Calculated properties

At the r2SCAN + spin-orbit coupling level, NbCoNiIn (space group F-43m) shows a magnetic anisotropy constant of -0.077 MJ/m³ and a magnetic anisotropy energy of -0.028 meV per magnetic atom.

According to r2SCAN + spin-orbit coupling, Sc2MoCr (space group P4mm) has a magnetic anisotropy constant of 0.14 MJ/m³ and a magnetic anisotropy energy of 0.066 meV per magnetic atom.

At the r2SCAN + spin-orbit coupling level, Eu2Mg(BO3)2 (space group C2/m) shows a magnetic anisotropy constant of 2.53 MJ/m³, a magnetic anisotropy energy of 0.98 meV per magnetic atom, a magnetic anisotropy field of 4.8 T, a magnetic hardness parameter of 1.35 and a bound on the energy product of 346 kJ/m³.

According to r2SCAN + spin-orbit coupling, Li2SrMnCl6 (space group R3) has a magnetic anisotropy constant of -0.0010 MJ/m³ and a magnetic anisotropy energy of -0.0015 meV per magnetic atom.

According to r2SCAN + spin-orbit coupling, Ni3Pt (space group Imm2) has a magnetic anisotropy constant of 3.98 MJ/m³, a magnetic anisotropy energy of 0.40 meV per magnetic atom, a magnetic anisotropy field of 15 T, a magnetic hardness parameter of 3.43 and a bound on the energy product of 85 kJ/m³.

At the r2SCAN + spin-orbit coupling level, CrMnAlC (space group P-3m1) shows a magnetic anisotropy constant of 0.012 MJ/m³ and a magnetic anisotropy energy of 0.0022 meV per magnetic atom.

At the r2SCAN + spin-orbit coupling level, HgMnS2 (space group R-3m) shows a magnetic anisotropy constant of -0.032 MJ/m³ and a magnetic anisotropy energy of -0.017 meV per magnetic atom.

At the r2SCAN + spin-orbit coupling level, Fe2Bi3 (space group R-3c) shows a magnetic anisotropy constant of 4.37 MJ/m³ and a magnetic anisotropy energy of 1.6 meV per magnetic atom.

According to r2SCAN + spin-orbit coupling, FeRh2Pt8 (space group C2/m) has a magnetic anisotropy constant of 1.90 MJ/m³, a magnetic anisotropy energy of 1.9 meV per magnetic atom, a magnetic anisotropy field of 8.9 T, a magnetic hardness parameter of 2.89 and a bound on the energy product of 57 kJ/m³.

According to r2SCAN + spin-orbit coupling, LaFeRuGe2 (space group I-4m2) has a magnetic anisotropy constant of 0.18 MJ/m³ and a magnetic anisotropy energy of 0.10 meV per magnetic atom.

According to r2SCAN + spin-orbit coupling, Co2Pd2Pt5 (space group P-1) has a magnetic anisotropy constant of 7.15 MJ/m³, a magnetic anisotropy energy of 2.9 meV per magnetic atom, a magnetic anisotropy field of 29 T, a magnetic hardness parameter of 4.92 and a bound on the energy product of 74 kJ/m³.

At the r2SCAN + spin-orbit coupling level, Ni5Pt4Cu (space group C2/m) shows a magnetic anisotropy constant of 0.11 MJ/m³ and a magnetic anisotropy energy of 0.018 meV per magnetic atom.

According to r2SCAN + spin-orbit coupling, Ta2CrPt9 (space group P4/mmm) has a magnetic anisotropy constant of -1.49 MJ/m³ and a magnetic anisotropy energy of -1.7 meV per magnetic atom.

According to r2SCAN + spin-orbit coupling, MoFeB (space group Cmcm) has a magnetic anisotropy constant of 0.57 MJ/m³ and a magnetic anisotropy energy of 0.12 meV per magnetic atom.

According to r2SCAN + spin-orbit coupling, ZnMnF6 (space group P-31c) has a magnetic anisotropy constant of -0.047 MJ/m³ and a magnetic anisotropy energy of -0.027 meV per magnetic atom.

At the r2SCAN + spin-orbit coupling level, TiNi9In2 (space group P4/mmm) shows a magnetic anisotropy constant of -0.043 MJ/m³ and a magnetic anisotropy energy of -0.0043 meV per magnetic atom.

At the r2SCAN + spin-orbit coupling level, Ra3Mn2O8 (space group R-3m) shows a magnetic anisotropy constant of -0.038 MJ/m³ and a magnetic anisotropy energy of -0.026 meV per magnetic atom.

At the r2SCAN + spin-orbit coupling level, Ti2V2O7 (space group C2/m) shows a magnetic anisotropy constant of 0.12 MJ/m³ and a magnetic anisotropy energy of 0.049 meV per magnetic atom.

According to r2SCAN + spin-orbit coupling, Ni4Rh5 (space group I4/mmm) has a magnetic anisotropy constant of -1.17 MJ/m³ and a magnetic anisotropy energy of -0.092 meV per magnetic atom.

According to r2SCAN + spin-orbit coupling, V4MoRu3 (space group Pmmm) has a magnetic anisotropy constant of 0.0066 MJ/m³ and a magnetic anisotropy energy of 0.0011 meV per magnetic atom.

According to r2SCAN + spin-orbit coupling, Fe2Rh5Al (space group Pbam) has a magnetic anisotropy constant of 0.83 MJ/m³, a magnetic anisotropy energy of 0.28 meV per magnetic atom, a magnetic anisotropy field of 2.0 T, a magnetic hardness parameter of 0.98 and a bound on the energy product of 216 kJ/m³.

At the r2SCAN + spin-orbit coupling level, VCrGa (space group P3m1) shows a magnetic anisotropy constant of -0.045 MJ/m³ and a magnetic anisotropy energy of -0.0057 meV per magnetic atom.

At the r2SCAN + spin-orbit coupling level, CrMn2Ru (space group P4/mmm) shows a magnetic anisotropy constant of 0.44 MJ/m³, a magnetic anisotropy energy of 0.050 meV per magnetic atom, a magnetic anisotropy field of 1.3 T, a magnetic hardness parameter of 0.86 and a bound on the energy product of 149 kJ/m³.

At the r2SCAN + spin-orbit coupling level, Mn2CoIn (space group Imm2) shows a magnetic anisotropy constant of 0.097 MJ/m³ and a magnetic anisotropy energy of 0.012 meV per magnetic atom.

At the r2SCAN + spin-orbit coupling level, MgMnSb (space group P4/nmm) shows a magnetic anisotropy constant of 0.15 MJ/m³ and a magnetic anisotropy energy of 0.058 meV per magnetic atom.

At the r2SCAN + spin-orbit coupling level, TiNi4As2 (space group P42/mnm) shows a magnetic anisotropy constant of 0.096 MJ/m³ and a magnetic anisotropy energy of 0.053 meV per magnetic atom.

According to r2SCAN + spin-orbit coupling, FeNi5Pt6 (space group Cmmm) has a magnetic anisotropy constant of 0.74 MJ/m³, a magnetic anisotropy energy of 0.12 meV per magnetic atom, a magnetic anisotropy field of 2.5 T, a magnetic hardness parameter of 1.29 and a bound on the energy product of 112 kJ/m³.

According to r2SCAN + spin-orbit coupling, MnFe4Al3 (space group P4/mmm) has a magnetic anisotropy constant of -1.10 MJ/m³ and a magnetic anisotropy energy of -0.14 meV per magnetic atom.

According to r2SCAN + spin-orbit coupling, MnAl3 (space group Pmmn) has a magnetic anisotropy constant of 0.034 MJ/m³ and a magnetic anisotropy energy of 0.012 meV per magnetic atom.

At the r2SCAN + spin-orbit coupling level, Zr2VAg (space group P4/mmm) shows a magnetic anisotropy constant of 0.086 MJ/m³ and a magnetic anisotropy energy of 0.042 meV per magnetic atom.

According to r2SCAN + spin-orbit coupling, NbCoIrZn (space group F-43m) has a magnetic anisotropy constant of -0.44 MJ/m³ and a magnetic anisotropy energy of -0.16 meV per magnetic atom.

According to r2SCAN + spin-orbit coupling, Zr3Co2 (space group Immm) has a magnetic anisotropy constant of 0.0005 MJ/m³ and a magnetic anisotropy energy of 0.0001 meV per magnetic atom.